Calculations on Hf$_5$SiN$_8$ (#216) with r2SCAN+rVV10 yield a calculated E$_g$ (direct) of 1.558 eV.

Calculations on GeMnFe$_3$O$_7$ (#173) with PBE+U yield a formation enthalpy of -1.8 eV atom⁻¹.

Calculations on TiSiO$_4$ (#187) (uniaxial [11$\bar{2}$0] strain of -0.5%) with AM05 yield a calculated E$_g$ (direct) of 3.889 eV.

Calculations on Be3ZnSe4 (P-43m) with PBEsol yield a hole effective mass (harmonic mean over directions) of 0.361 m₀, a modulus of rigidity (Hill average) of 44.82 GPa, a Young's modulus E in the Hill approximation of 112.3 GPa, a second-order elastic constant C$_{11}$ of 117.8 GPa and a second-order elastic constant C$_{12}$ of 54.65 GPa.